At the DFT-HSE06 level, trigonal SrGeIrO6 (P312, trigonal) shows a largest atomic moment of 1.17 μB, a magnetisation of 0.00 T and a lead of parallel spins over the best other order of -30 meV per magnetic atom.
At the DFT-PBE level, orthorhombic Cs4EuMgTe4 (I222, orthorhombic) shows a net moment of 0.70 μB/atom.
At the DFT-HSE06 level, CsAu2Sb (P6222) shows a calculated band gap of 1.86 eV.
At the r2SCAN+U level, rhombohedral Co3Sb4O6F6 (R3, rhombohedral) shows an energy of formation of -1.91 eV/atom.
According to DD-r2SCANH with spin-orbit coupling, orthorhombic CsAu3S2 (Cmcm, orthorhombic) has a calculated band gap of 3.35 eV.
According to r2SCAN+rVV10, monoclinic BaSeF (C2/m, monoclinic) has an energy of formation of -2.92 eV/atom.
At the a learned potential, on a structure that the potential relaxed and DFT didn't level, monoclinic LaSbAs (C2/m, monoclinic) shows a volume by a learned potential, on a structure that it relaxed and DFT didn't of 26.41 Å³ per atom, a formation energy by a learned potential, on a structure that it relaxed and DFT didn't of -1.140 eV per atom and an energy above rivals by a learned potential, on a structure that it relaxed and DFT didn't of 33 meV per atom.
At the r2SCAN+rVV10 level, orthorhombic CsTmZnTe3 (Cmcm, orthorhombic) shows an energy of formation of -1.29 eV/atom.
At the r2SCAN+rVV10 level, tetragonal La2O2Br (P4/nmm, tetragonal) shows a volume of 23.3 Å³/atom.
According to DFT-PBE, rhombohedral KYO2 (R-3m, rhombohedral) has an energy of formation of -2.76 eV/atom.
According to DFT-HSE06, tetragonal LiTlSe2 (I-42d, tetragonal) has a calculated least direct gap of 1.67 eV.
According to DFT-r2SCAN, orthorhombic Th2Pd2Sn (Immm, orthorhombic) has a net moment of 0.00 μB/atom.
At the r2SCAN+U+rVV10 level, monoclinic RbMoCl3 (C2/c, monoclinic) shows a net moment of 0.00 μB/atom.
According to DFT-r2SCAN, orthorhombic Y4Rh4Si7 (Cmme, orthorhombic) has an energy of formation of -1.04 eV/atom.
According to the learned potential PET-MAD (on structures that it relaxed and DFT didn't), orthorhombic NaLi2AsO4 (Pmn2_1, orthorhombic) (ion: Li, by: vacancy) has a migration barrier for Li by vacancies, by a learned potential of 0.88 eV and a migration barrier for Li by vacancies in all three directions, by a learned potential of 1.45 eV.
According to G0W0 from r2SCAN, triclinic BPO4 (P1, triclinic) (start: r²SCAN) has a least direct gap by G0W0 from r2SCAN of 11.20 eV and an excess of the least direct gap over the band gap by G0W0 from r2SCAN of 0.21 eV.
At the DFT-r2SCAN level, monoclinic Rb5AuSn4 (Cm, monoclinic) shows an energy of formation of -0.32 eV/atom.
At the vdW-DF3-opt2 level, Cs2NaAlP2 (Ibam) shows a volume of 28.2 Å³/atom.
At the HSEsol level, trigonal CuScSe2 (P3m1, trigonal) shows a volume of 20.5 Å³/atom.
According to DFT-PBE, Ca3Mg2N3I (R3m) has a volume of 17.8 Å³/atom.
According to DFT-r2SCAN, orthorhombic PrBeAl2 (Cmcm, orthorhombic) has a bulk modulus of 74 GPa.
According to DFT-HSE06, GaVO4 (I-4) has a calculated band gap of 5.01 eV.
At the DFT-r2SCAN level, rhombohedral TlGeI3 (R3m, rhombohedral) shows a volume of 44.3 Å³/atom.
At the DFT-r2SCAN level, BeGaAsTe (P1) shows a density of 5.15 g/cm³, an energy above competing phases of 21 meV/atom and a cohesive energy of 3.38 eV/atom.